Computed values

Calculations on a surface In atom (bonded to 3 P, and to Cl of the adsorbate; 0.3 Å below the adsorbate-free surface's top heavy atom) beside reacted SiCl4 (split into Cl3Si (on P) and Cl (on In)) on clean InP(110) surface (coverage = 0.68/nm2) with HSE06 ΔSCF on r2SCAN+rVV10 geometries (remark: its lab check passed, but had no case like this; its calibration, in a metal, may not carry over; other products may be lower) yield a BE(In 3d5/2) relative to E_vac of the surface prior to adsorption (single-line experimental calibration) of 449.27 eV.